{"formula": "CoSn4", "sg": "I41/acd", "xc": "DFT-PBEsol", "formation enthalpy [eV/atom]": -0.12}
{"formula": "orthorhombic V4Ag3CuO12", "sg": "Immm", "xc": "DFT-PBEsol", "formation enthalpy [eV/atom]": -1.62}
{"formula": "monoclinic Cu16AgLi", "sg": "C2/m", "xc": "WC", "remark": "doubtful: it includes the strain energy of another functional's geometry", "formation enthalpy [eV/atom]": 0.02}
{"formula": "Zr2Ti2N3", "sg": "C2/m", "xc": "PET-OMAD-S (machine-learned potential)", "formation enthalpy [eV/atom]": -1.81}
{"formula": "tetragonal Ga5Ni4Ru", "sg": "P4/mmm", "xc": "DFT-r2SCAN", "formation enthalpy [eV/atom]": -0.36}
{"formula": "tetragonal Au4Pd2Sr", "sg": "I4/mmm", "xc": "DFT-PBEsol", "formation enthalpy [eV/atom]": -0.40}
{"formula": "monoclinic SnPbZnMgTe4", "sg": "P2/m", "xc": "DFT-r2SCAN", "formation enthalpy [eV/atom]": -0.46}
{"formula": "rhombohedral InKI3", "sg": "R3", "xc": "DFT-HSE06", "formation enthalpy [eV/atom]": -1.06}
{"formula": "tetragonal AgNiZr4", "sg": "P4/mcc", "xc": "PET-OMat-S (machine-learned potential)", "formation enthalpy [eV/atom]": -0.16}
{"formula": "trigonal PtKO6I", "sg": "P312", "xc": "MACE-MPA-0 (machine-learned potential)", "formation enthalpy [eV/atom]": -0.90}
{"formula": "benitoite-type BaSi4O9", "xc": "optB86b-vdW", "remark": "doubtful: it includes the strain energy of another functional's geometry", "formation enthalpy [eV/atom]": -3.04}
{"formula": "Zr4PtGa", "sg": "I422", "xc": "rev-vdW-DF2", "remark": "doubtful: it includes the strain energy of another functional's geometry", "formation enthalpy [eV/atom]": -0.62}
{"formula": "tetragonal Ga3Cs2", "sg": "I4/mmm", "xc": "DFT-PBEsol", "formation enthalpy [eV/atom]": -0.17}
{"formula": "monoclinic PtSn2Se2S4", "sg": "Cm", "xc": "r2SCAN+D3(BJ)", "formation enthalpy [eV/atom]": -0.52}
{"formula": "monoclinic Zn10AuPd3Mg2", "sg": "Cm", "xc": "DFT-r2SCAN", "formation enthalpy [eV/atom]": -0.30}
{"formula": "monoclinic Nb2YO6", "sg": "C2/m", "xc": "DFT-PBEsol", "formation enthalpy [eV/atom]": -2.94}
{"formula": "rhombohedral NiSrGe2", "sg": "R-3m", "xc": "DFT-PBEsol", "formation enthalpy [eV/atom]": -0.56}
{"formula": "triclinic AgP2F12", "sg": "P-1", "xc": "rVV10", "formation enthalpy [eV/atom]": -2.27}
{"formula": "orthorhombic GaPdCaSr", "sg": "Amm2", "xc": "PET-OMat-S (machine-learned potential)", "formation enthalpy [eV/atom]": -0.57}
{"formula": "orthorhombic TaTe5", "sg": "Cmcm", "case": "two-dimensional crystal, layer number N = 1", "xc": "r2SCAN+D3(BJ)", "formation enthalpy [eV/atom]": -0.09}
{"formula": "Ta2NbW6Al3", "sg": "Immm", "xc": "vdW-DF2", "remark": "doubtful: it includes the strain energy of another functional's geometry", "formation enthalpy [eV/atom]": 0.18}
{"formula": "Be2Zn3SSe4", "sg": "I-4m2", "xc": "SevenNet-l3i5 (machine-learned potential)", "formation enthalpy [eV/atom]": -0.76}
{"formula": "monoclinic TiZrI5Br", "sg": "Cm", "xc": "optB88-vdW", "formation enthalpy [eV/atom]": -1.48}
{"formula": "orthorhombic Ni2TaTiSi4", "sg": "Pmm2", "xc": "DFT-HSE06", "formation enthalpy [eV/atom]": -0.40}